DFT results

r2SCAN meta-GGA run on erbium antimonide contact to AlGaAs₂(001) finished: interface energy = 0.55 J/m²